Calculated properties

Q: What does r²SCAN give for HfCr4Al (space group F-43m)?
A: The magnitude of the spin contribution to the chromium magnetic moment in the presence of SOC is 2.46 μ_B.